| Formula | Symmetry | System | lab value | Method | Remark | Result |
|---|---|---|---|---|---|---|
| LaAu3In4 | P4/mmm | neutral In vacancy, 32-atom cell | - | HSE12 | - | density of states within about 0.4 eV of the Fermi energy 0.367 states/eV per atom |
| InGaS3 | Cmc21 | - | - | r2SCAN | - | energy at which optical absorption first reaches 10 per micrometre 3.237 eV; power reflection coefficient at 589 nm 21.67 %; refractive index n (λ = 589 nm) 2.742; imaginary refractive index (589 nm) 0.000; refractive index n (λ = 193 nm) 2.662; imaginary refractive index (193 nm) 2.052 |
| B2 uranium antimonide | - | - | USb (Fm-3m): ordered moment = 2.73 μB (for U) | rVV10 | - | density of states within about 0.2 eV of the Fermi energy 1.437 states/eV per atom; average band velocity magnitude at E_F 1.323 10⁵ m/s; degree of spin polarisation around E_F 82.98 %; largest local magnetic moment (spin contribution) 2.542 Bohr magnetons |
| tetragonal Ta2Mo5 | I4/mmm | - | - | PBEsol | - | density of states within about 0.2 eV of the Fermi energy 0.504 states/eV per atom |
| KTlO | C2/m | - | - | PBEsol | - | calculated band-gap energy 1.1 eV |
| VNi | P4/nmm | (100) surface, 8.8 Å film | - | r2SCAN+rVV10 | - | work function 4.2 eV |
| In3AlO6 | P-6m2 | (11-20) surface, 5.1 Å film | - | HSE06 | - | calculated band-gap energy 2.5 eV |
| tetragonal Mg5Ni | P4/mmm | (110) surface, t_film = 8.8 Å | - | HSE06 | doubtful: it includes the strain energy of another functional's geometry | surface energy γ 0.9 J m-2 |
| CaBi2F8 | - | film, in (100) orientation,, thickness: approx. 8 Å, indexing: ordered cell, substitution: Br for outermost F | - | BEEF-vdW | - | calculated band-gap energy 0.0 eV |
| 211 MAX phase vanadium aluminum carbide | - | Cu incorporated on the Al sublattice, 25% Cu-doped | - | r2SCAN | - | density of states within about 0.4 eV of the Fermi energy 0.559 states/eV per atom |
| Fe2Co | I4/mmm | Mn substituting for Co, 1 in 9 | - | r2SCAN | - | a 2.839 Å; length of lattice vector c 8.579 Å; mean dopant–neighbour distance over the 8 closest atoms 2.482 Å; ΔV_atom/V_atom -0.069 % |
| ZrTiTe6 | P-1 | - | - | r2SCAN+D3(BJ) | - | ΔH_f -0.7 eV atom⁻¹ |
| hexagonal LaZnSi | P-6m2 | (11-20) surface, t_film = 4.2 Å | - | GAM | doubtful: it includes the strain energy of another functional's geometry | surface energy γ 1.0 J m-2 |
| KAuS3 | C2/c | (001) surface, 13.8 Å film | - | r2SCAN+D3(BJ)-ATM | - | IP 5.1 eV |
| tetragonal CsCu4S3 | P4/mmm | Ni incorporated on the Cu sublattice, 1 in every 16 substituted | - | PET-OMat-S (machine-learned potential) | - | substitution energy 0.1 eV |
| VH4O2I2 | C2/m | - | - | DD-r2SCANH | - | largest local magnetic moment (spin contribution) 2.691 Bohr magnetons |
| orthorhombic La4NiGa3 | Pmm2 | neutral La vacancy (17-fold site), periodic cell with 32 atoms | - | vdW-DF2 | - | density of states within about 0.4 eV of the Fermi energy 1.038 states/eV per atom |
| CaMgYZn | P4mm | (110) surface, 5.0 Å film | - | PET-OMAD-S (machine-learned potential) | - | surface energy γ 0.7 J m-2 |
| orthorhombic barium disilicide | - | W incorporated on the Si sublattice (site 2 of 3), 1 in every 16 substituted | - | EV93 | - | total spin magnetic moment of the cell 4.004 Bohr magnetons; largest local magnetic moment (spin contribution) 1.881 Bohr magnetons |
| trigonal CaMgTeSO8 | P3m1 | - | - | rSCAN | doubtful: it includes the strain energy of another functional's geometry | ΔH_f -1.9 eV atom⁻¹ |
| La2Ni2O5 | P42/m | (110) surface, 9.3 Å film | - | r2SCAN | - | surface energy γ 1.3 J m-2 |
| monoclinic Fe3WB4 | Pc | - | - | PBEsol+DMFT | - | largest lasting magnetic moment of any d shell in the paramagnetic regime 1.156 Bohr magnetons; largest instantaneous d-shell magnetic moment 2.003 Bohr magnetons; mass enhancement factor 2.840 |
| tetragonal In2SbSe | P4/mmm | - | - | r2SCAN-L | - | density of states within about 0.4 eV of the Fermi energy 0.321 states/eV per atom |
| wurtzite-stannite Cu2CdSiS4 | - | Ta incorporated on the Cd sublattice, 1 in every 4 substituted | - | WC | - | total spin magnetic moment of the cell 1 Bohr magnetons; largest local magnetic moment (spin contribution) 0.572 Bohr magnetons |